First-principles data

Br-covered Si(001)-2×1, neutral P atom on Si's site, 2.36 nm² cell by r²SCAN+rVV10 (remark: this method missed its lab check) => segregation energy from the ninth atomic layer to the top atomic layer (negative if favourable) 0.53 eV, segregation energy from the ninth atomic layer to the second atomic layer (negative if favourable) -0.08 eV, segregation energy from the ninth atomic layer to the third atomic layer (between the dimer rows) (negative if favourable) 0.22 eV, segregation energy from the ninth atomic layer to the third atomic layer (under a dimer row) (negative if favourable) -0.15 eV, segregation energy from the ninth atomic layer to the fourth atomic layer (between the dimer rows) (negative if favourable) 0.13 eV, segregation energy from the ninth atomic layer to the fourth atomic layer (under a dimer row) (negative if favourable) -0.11 eV
clean Si(001)-(2×1) surface, εxx = εyy = −3.0%, neutral Ge atom on Si's site, periodic surface cell, 2.22 nm² by RPBE//r²SCAN+rVV10 (remark: r2SCAN+rVV10 missed its lab check) => segregation energy from the ninth atomic layer to the top atomic layer (negative if favourable) -0.47 eV, segregation energy from the ninth atomic layer to the second atomic layer (negative if favourable) -0.04 eV, segregation energy from the ninth atomic layer to the third atomic layer (between the dimer rows) (negative if favourable) -0.05 eV, segregation energy from the ninth atomic layer to the third atomic layer (under a dimer row) (negative if favourable) 0.01 eV, segregation energy from the ninth atomic layer to the fourth atomic layer (between the dimer rows) (negative if favourable) -0.05 eV, segregation energy from the ninth atomic layer to the fourth atomic layer (under a dimer row) (negative if favourable) 0.02 eV
clean Si(001)-(2×1) surface, εxx = εyy = −1.5%, neutral Sb atom on Si's site, periodic surface cell, 2.29 nm² by rev-vdW-DF2//r²SCAN+rVV10 (remark: r2SCAN+rVV10 missed its lab check; may include the trapping of the dopant's carrier) => segregation energy from the ninth atomic layer to the top atomic layer (negative if favourable) -1.65 eV, segregation energy from the ninth atomic layer to the second atomic layer (negative if favourable) -0.43 eV, segregation energy from the ninth atomic layer to the third atomic layer (between the dimer rows) (negative if favourable) -0.32 eV, segregation energy from the ninth atomic layer to the third atomic layer (under a dimer row) (negative if favourable) -0.18 eV, segregation energy from the ninth atomic layer to the fourth atomic layer (between the dimer rows) (negative if favourable) -0.30 eV, segregation energy from the ninth atomic layer to the fourth atomic layer (under a dimer row) (negative if favourable) -0.18 eV
Si(001)-2x1:Br, neutral C atom on Si's site, periodic surface cell, 2.36 nm² by r²SCAN+rVV10 (remark: this method missed its lab check) => segregation energy from the ninth atomic layer to the top atomic layer (negative if favourable) 0.62 eV, segregation energy from the ninth atomic layer to the second atomic layer (negative if favourable) -0.47 eV, segregation energy from the ninth atomic layer to the third atomic layer (between the dimer rows) (negative if favourable) 0.44 eV, segregation energy from the ninth atomic layer to the third atomic layer (under a dimer row) (negative if favourable) -0.43 eV, segregation energy from the ninth atomic layer to the fourth atomic layer (between the dimer rows) (negative if favourable) 0.28 eV, segregation energy from the ninth atomic layer to the fourth atomic layer (under a dimer row) (negative if favourable) -0.41 eV